Calculated properties

Task: estimate the r2SCAN result for a (001) slab of CoSi4 [I4/mmm, tetragonal] (treated as non-magnetic).
Answer: WF 4.96 eV

Q: What does r²SCAN+rVV10 give for a (101) slab of LaCoSb2 [P4/nmm, tetragonal]?
A: The WF is 4.33 eV.

Task: estimate the r²SCAN0 result for Sr23InZr4O32 [Cmmm, orthorhombic] (remark: the magnetic order is undecided).
Answer: largest atomic magnetic moment 0.23 Bohr magnetons and magnetic polarization J 0.01 T

Q: What does r2SCAN give for ZrMn2 [R-3m]?
A: The magnetization M is 0.72 μB per atom.

Q: What does r²SCAN+rVV10 give for Zn2GeTe4 [I-42m, tetragonal]?
A: The bulk modulus B is 35 GPa.

Q: What does r2SCAN give for a neutral O-site vacancy in Hf15SnO32 [P1, triclinic] (O-rich limit)?
A: The formation energy is 4.74 eV.

Task: estimate the r2SCAN result for NiNb4S8 [P6_3/mmc, hexagonal].
Answer: ΔHf -1.20 eV/atom

Q: What does r²SCAN+rVV10 give for the (100) surface of alpha-Sn [Fd-3m]?
A: The γ_surf is 0.74 J/m^2.
Experimentally, Sn (I41/amd) has a mean surface energy of 0.68 J/m² (solid at melting point).

Task: estimate the r²SCAN+U result for Ca4Fe3CrO10 [P21/c].
Answer: ρ 4.05 g/cm³ and energy above the lowest-energy combination of other phases 9 meV/atom

Q: What does PBEsol give for Zr2PbC [P6_3/mmc, hexagonal]?
A: The magnetization M is 0.00 μB per atom.

Task: estimate the r2SCAN result for Sm3Ru2Ge4 [C2/m, monoclinic].
Answer: ΔHf -0.82 eV/atom

Q: What does PBEsol give for half-Heusler ZrRuSb?
A: The bulk modulus B is 151 GPa.

Task: estimate the r2SCAN result for the (10-12) surface of V2GeN [P63/mmc].
Answer: WF 4.04 eV

Task: estimate the HSE06 result for CaTiGeO5 [C2/c, monoclinic].
Answer: computed minimum vertical gap between the valence and conduction bands 4.53 eV and computed band gap in the presence of spin-orbit coupling 4.48 eV

Q: What does r2SCAN give for calcium orthoplumbate (Ca2PbO4) [Pbam, orthorhombic]?
A: The ρ is 6.04 g/cm³, the energy above the lowest-energy combination of other phases is -41 meV/atom and the cohesive energy of the solid is 4.97 eV/atom.

Q: What does r2SCAN give for an interstitial Ne atom in CaCu4P2 [P4_2/mnm, tetragonal] (remark: in a cell of 28 atoms)?
A: The Eb of one added Ne atom is -3.55 eV and the volume occupied by a single inserted Ne atom is 34.0 Å3.